DFT results

r2SCAN+rVV10 predicts that FrCmTe2 (space group P63/mmc) has a Cm–Te nearest-neighbor distance of 3.16 Å and a shortest Fr–Te distance of 3.85 Å. r2SCAN predicts that Ba2SrPt7B2 (barium strontium platinum boride) (space group R-3m) has an average QTAIM atomic volume of Ba of 22.4 Å³, an average QTAIM atomic volume of Sr of 15.6 Å³, an average QTAIM atomic volume of Pt of 20.6 Å³ and an average QTAIM atomic volume of B of 6.4 Å³.